First-principles data

Formula  Space group  Theory  Density of states N(E) averaged over approximately EF ± 0.2 eV [states/eV per atom]  ⟨vF⟩ [10⁵ m/s]
cubic LiIn  Pm-3m  DFT (PBEsol)  0.296  12.43